DFT results

With LAK on r²SCAN geometries, we obtain for a Ga atom (neighbours O at 1.81, 1.91 and 1.92 Å; nearest metal Zn at 2.75 Å; 1.82 Å from the defect) with the most spin in its sphere at an O vacancy (charge +1; the missing O was bonded to 2 Ga and 1 Zn; nearest metals Ga at 1.8 Å, Ga at 1.8 Å, Zn at 2.1 Å, Zn at 2.9 Å and Zn at 3.6 Å) in amorphous InGaZnO4 of low density (5.24 g/cm³) (remark: a learned potential made the glass; the structure isn't a minimum in HSE06; this form is never the stable one in HSE06) a s-orbital spin population in the atom's PAW sphere of 0.132 electrons, a p spin population ρp inside the atom's PAW sphere of 0.120 electrons and a d-projected spin population within the atomic PAW sphere of 0.002 electrons. With LAK on r²SCAN geometries, we obtain for an O atom (neighbours In at 2.15 Å (which has 4 O), In at 2.17 Å (6 O), In at 2.17 Å (5 O), In at 2.22 Å (5 O); 3.5 Å from the defect) at an O vacancy (charge +1; the missing O was bonded to 2 In and 1 Zn; nearest metals Zn at 2.0 Å, In at 2.0 Å, In at 2.0 Å, In at 3.6 Å and Zn at 3.6 Å) in amorphous In-Zn-O with In:Zn = 2:1 (remark: a learned potential made the glass; the structure isn't a minimum in HSE06; it may ionize in a larger cell; this form is never the stable one in HSE06) a s-orbital spin population in the atom's PAW sphere of 0.004 electrons and a p spin population ρp inside the atom's PAW sphere of 0.046 electrons. Calculations on a Zn atom (neighbours O at 1.96, 1.99, 1.99 and 2.06 Å; nearest metal Ga at 2.82 Å; 4.5 Å from the defect) at an O vacancy (charge +1; the missing O was bonded to 1 Ga and 2 Zn; nearest metals Zn at 1.5 Å, Ga at 2.0 Å, Zn at 2.8 Å, Ga at 3.0 Å and Zn at 3.1 Å) in amorphous Ga-Zn oxide (Ga:Zn = 2:1) with HSE06 on r²SCAN geometries (remark: a learned potential made the glass; this form is never the stable one in HSE06) yield a s-orbital spin population in the atom's PAW sphere of 0.002 electrons, a p spin population ρp inside the atom's PAW sphere of 0.002 electrons and a d-projected spin population within the atomic PAW sphere of 0.001 electrons. Calculations on an H atom (neighbours Zn at 1.63 Å (which has 2 O), Zn at 1.64 Å (3 O); nearest O at 2.76 and 2.82 Å) at an O vacancy holding one H (charge 0; as H on metal; the missing O was bonded to 1 Ga and 3 Zn; nearest metals Zn at 1.7 Å, Zn at 2.0 Å, Ga at 2.2 Å, Zn at 2.7 Å and Ga at 3.3 Å) in amorphous Ga-Zn-O with Ga:Zn = 1:1 with HSE06 on r²SCAN geometries (remark: a learned potential made the glass; this form is never the stable one in HSE06) yield a s-orbital spin population in the atom's PAW sphere of 0.027 electrons. Calculations on a Ga atom (neighbours O at 1.82, 1.84, 1.86 and 2.19 Å; nearest metal Ga at 2.90 Å; 2.09 Å from the defect) at an O vacancy (charge +1; the missing O was bonded to 3 Ga; nearest metals Ga at 1.9 Å, Ga at 2.1 Å, Ga at 2.3 Å, Ga at 3.3 Å and In at 3.4 Å) in amorphous In-Ga-O with In:Ga = 1:1 with r²SCAN (remark: a learned potential made the glass; the structure isn't a minimum in HSE06; it may ionize in a larger cell; this form is never the stable one in HSE06) yield a s-orbital spin population in the atom's PAW sphere of 0.015 electrons, a p spin population ρp inside the atom's PAW sphere of 0.018 electrons and a d-projected spin population within the atomic PAW sphere of 0.005 electrons. Calculations on an O atom (neighbours In at 2.10 Å (which has 5 O), In at 2.12 Å (5 O), In at 2.20 Å (5 O); 5.63 Å from the defect) at an O vacancy holding one H (charge 0; as H on metal; the missing O was bonded to 2 In, 1 Ga and 1 Zn; nearest metals Zn at 2.0 Å, In at 2.3 Å, In at 2.3 Å, Ga at 2.3 Å and Ga at 3.3 Å) in amorphous 4:1:1 indium-gallium-zinc oxide with HSE06 on r²SCAN geometries (remark: a learned potential made the glass; it may ionize in a larger cell; this form is never the stable one in HSE06) yield a s-orbital spin population in the atom's PAW sphere of 0.008 electrons and a p spin population ρp inside the atom's PAW sphere of 0.042 electrons. With LAK on r²SCAN geometries, we obtain for an H atom (neighbours Ga at 1.75 Å (which has 4 O), Ga at 2.03 Å (3 O), Ga at 2.19 Å (3 O); nearest O at 2.33 and 2.64 Å) at an O vacancy holding one H (charge 0; as H on metal; the missing O was bonded to 3 Ga; nearest metals Ga at 1.3 Å, Ga at 1.7 Å, Ga at 2.8 Å, Ga at 3.3 Å and Ga at 3.5 Å) in amorphous Ga-Zn oxide (Ga:Zn = 5:1) (remark: a learned potential made the glass; this form is never the stable one in HSE06) a s-orbital spin population in the atom's PAW sphere of 0.038 electrons. With r²SCAN, we obtain for an In atom (neighbours O at 2.12, 2.13, 2.21, 2.24 and 2.25 Å; nearest metal Zn at 2.90 Å; 4.15 Å from the defect) at an O vacancy (charge +1; the missing O was bonded to 1 In and 3 Zn; nearest metals Zn at 1.8 Å, Zn at 2.0 Å, Zn at 2.4 Å, In at 2.6 Å and Zn at 3.1 Å) in amorphous In-Zn-O with In:Zn = 1:3 (remark: a learned potential made the glass; it may ionize in a larger cell; this form is never the stable one in HSE06) a s-orbital spin population in the atom's PAW sphere of 0.003 electrons, a p spin population ρp inside the atom's PAW sphere of 0.001 electrons and a d-projected spin population within the atomic PAW sphere of 0.000 electrons. With r²SCAN, we obtain for an In atom (neighbours O at 2.07, 2.08, 2.15, 2.18 and 2.25 Å; nearest metal Zn at 2.97 Å; 4.83 Å from the defect) at an O vacancy (charge +1; the missing O was bonded to 1 In and 2 Zn; nearest metals Zn at 1.6 Å, In at 2.0 Å, Zn at 2.5 Å, Zn at 3.3 Å and Zn at 3.4 Å) in amorphous In-Ga-Zn oxide (In:Ga:Zn = 2:1:3) (remark: a learned potential made the glass; the structure isn't a minimum in HSE06; it may ionize in a larger cell; this form is never the stable one in HSE06) a s-orbital spin population in the atom's PAW sphere of 0.003 electrons, a p spin population ρp inside the atom's PAW sphere of 0.001 electrons and a d-projected spin population within the atomic PAW sphere of 0.000 electrons. Calculations on a Ga atom (neighbours O at 1.89, 1.89, 1.93, 2.00 and 2.11 Å; nearest metal Ga at 2.99 Å; 2.66 Å from the defect) at interstitial H (charge 0; as H on metal; nearest metals Zn at 1.8 Å, Ga at 2.6 Å, Ga at 2.7 Å, Ga at 2.9 Å and Zn at 3.1 Å) in amorphous 2:3:1 indium-gallium-zinc oxide with LAK on r²SCAN geometries (remark: a learned potential made the glass; this form is never the stable one in HSE06) yield a s-orbital spin population in the atom's PAW sphere of -0.002 electrons, a p spin population ρp inside the atom's PAW sphere of -0.002 electrons and a d-projected spin population within the atomic PAW sphere of 0.000 electrons. With r²SCAN, we obtain for a Zn atom (neighbours O at 1.88, 1.88 and 1.90 Å; nearest metal Zn at 2.80 Å; 1.69 Å from the defect) at an O vacancy holding one H (charge 0; as H on metal; the missing O was bonded to 1 Ga and 3 Zn; nearest metals Zn at 1.6 Å, Zn at 1.7 Å, Zn at 1.8 Å, Zn at 3.5 Å and Zn at 3.5 Å) in amorphous 1:3:6 indium-gallium-zinc oxide (remark: a learned potential made the glass; this form is never the stable one in HSE06) a s-orbital spin population in the atom's PAW sphere of -0.003 electrons, a p spin population ρp inside the atom's PAW sphere of 0.006 electrons and a d-projected spin population within the atomic PAW sphere of 0.015 electrons. With r²SCAN, we obtain for an O atom (neighbours Ga at 1.82 Å (which has 3 O), In at 2.07 Å (5 O), Zn at 2.11 Å (4 O); 4.0 Å from the defect) at an O vacancy holding one H (charge 0; as H on metal; the missing O was bonded to 2 Ga and 2 Zn; nearest metals Zn at 1.4 Å, Ga at 1.9 Å, Ga at 2.3 Å, Zn at 2.6 Å and Zn at 3.0 Å) in amorphous 1:1:4 indium-gallium-zinc oxide (remark: a learned potential made the glass; this form is never the stable one in HSE06) a s-orbital spin population in the atom's PAW sphere of 0.005 electrons and a p spin population ρp inside the atom's PAW sphere of 0.117 electrons.